{"compound": "Ga3MnPt12", "space_group": "P4/mmm", "method": "DFT (r2SCAN)", "electric field gradient Vzz at Mn [×10²¹ V/m²]": -0.09, "asymmetry parameter η of the Mn EFG tensor": 0.00, "magnitude of the Mn quadrupole coupling constant [MHz]": 0.707, "highest nuclear quadrupole resonance frequency of manganese [MHz]": 0.212}
{"compound": "CdPd5", "space_group": "Cmmm", "method": "DFT (r2SCAN)", "mean atomic volume [Å³/atom]": 16}
{"compound": "AsBa4BiI2", "space_group": "P2/m", "method": "r2SCAN+rVV10", "average Bader volume of Ba [Å³]": 31.3, "average Bader volume of Bi [Å³]": 60.0, "average Bader volume of As [Å³]": 50.3, "average Bader volume of I [Å³]": 57.3}
{"compound": "Cr2O12P3Te", "space_group": "Cc", "method": "r2SCAN+U", "density [g/cm3]": 3.76}
{"compound": "Al2S3", "space_group": "Cmc2_1", "method": "hybrid DFT (HSE06)", "calculated smallest valence-to-conduction band separation at the same k-point [eV]": 4.00, "calculated band gap with SOC [eV]": 3.65, "expt.": "Al2S3 (P61): band gap = 4.1 eV; Al2S3 (α, P61): band gap = 4.1 eV (300 K)"}
{"compound": "ZrTi2Rh2In3", "space_group": "Amm2", "method": "DFT (r2SCAN)", "shear modulus G [GPa]": 58.8, "elastic modulus [GPa]": 153, "lateral contraction ratio ν": 0.30, "density [g/cm3]": 8.29, "B [GPa]": 129, "universal anisotropic index": 0.06}
{"compound": "Ba3Sn", "space_group": "P6_3/m", "method": "DFT (r2SCAN)", "number of interstitial electrons per formula unit": 0.22}
{"compound": "Au4Ca5", "space_group": "P2_1/c", "method": "DFT (r2SCAN)", "ħω_p [eV]": 2.86, "root mean square (RMS) electron velocity on the Fermi surface [×10⁵ m/s]": 3.98, "bulk resistivity × electron mean free path [×10⁻¹⁶ Ω m²]": 26.1, "minimum plasma frequency [eV]": 2.57, "maximum Drude plasma frequency [eV]": 3.11, "ρλ along the most favorable axis [×10⁻¹⁶ Ω m²]": 23.6}